First-principles data

compound	symmetry	system	theory	remark	E_form [eV atom⁻¹]	observed
Ag2HgI4	P-42m	-	r2SCAN meta-GGA	-	-0.47	-
GaBAsSb	R3m	-	MACE-MPA-0 (machine-learned potential)	-	0.09	-
TiWN (titanium tungsten nitride)	I4_1md	-	optB88-vdW	doubtful: it includes the strain energy of another functional's geometry	-1.00	-
intermetallic TiCu2Al	P4mm	-	PET-OMAD-S (machine-learned potential)	-	-0.21	-
AgCuPt	F-43m	-	DFT (PBEsol)	-	0.30	-
Ga2AlP3	I-4m2	-	DFT-LDA	doubtful: it includes the strain energy of another functional's geometry	-0.47	-
MoWGeSi	Pmm2	-	DFT (PBEsol)	-	-0.11	-
Ta3Ru2Al	P4/mmm	-	DFT (PBEsol)	-	-0.24	-
HfTaVC2 (hafnium tantalum vanadium carbide)	R3m	-	PET-OMAD-S (machine-learned potential)	-	-0.61	-
MgGeN2	R-3m	-	PBE+D3(BJ)	-	-0.62	-
Ta3TiC4	Cmmm	-	DFT (PBE)	-	-0.75	-
Mo2TaWN2	P4mm	-	r2SCAN meta-GGA	-	-0.53	-
intermetallic SrZn5	P6/mmm	-	r2SCAN meta-GGA	-	-0.23	-
TaNbN2 (tantalum niobium nitride)	P-6m2	-	DFT (PBE)	-	-1.16	-
TaVC2 (tantalum vanadium carbide)	P-6m2	-	r2SCAN meta-GGA	-	-0.51	-
BAl2P2As	P3m1	-	DFT (PBEsol)	-	-0.27	-
CdZnO2	I41/amd	-	DFT (PBEsol)	-	-1.19	-
intermetallic CoRuAl2	P4/mmm	superlattice with 2/2 periodicity	DFT (PBE)	doubtful: it includes the strain energy of another functional's geometry	-0.58	-
HfZrTi2N4	P4/mmm	-	TPSS	-	-1.79	-
rock salt BaTe	Fm-3m	-	PBE+D3(BJ)	-	-1.79	formation enthalpy -64.4 kcal/mol, or -1.4 eV/atom (298 K)
HfTaC2	P-6m2	-	MS2	doubtful: it includes the strain energy of another functional's geometry	-0.52	-
VNbC2 (vanadium niobium carbide)	P-6m2	-	DFT (PBEsol)	-	-0.34	-
AlGa2As2Sb	I-4m2	-	rSCAN	doubtful: it includes the strain energy of another functional's geometry	-0.42	-
HfSiC2	P3m1	-	DFT (PBEsol)	-	-0.05	-
B3N2As	I-4m2	-	PET-OMAD-S (machine-learned potential)	-	-0.34	-
cubic BAs	F-43m	-	PBE+D3(BJ)	-	-0.01	-
InPS4	I-4	-	AM05	-	-0.34	-
SrAlSi (strontium aluminum silicide)	P-6m2	-	PBE+D3(BJ)	-	-0.41	-
ZrTiNb2N4 (zirconium titanium niobium nitride)	I-4m2	-	DFT (PBEsol)	-	-1.53	-
A15 Mo3Si	-	-	r2SCAN meta-GGA	-	-0.33	formation enthalpy -125.2 kJ/mol (single crystal, 298 K)
CsCl-type LuHg	Pm-3m	-	DFT (PBE)	-	-0.44	-
TaSiC2	P-4m2	-	DFT (PBEsol)	-	0.21	-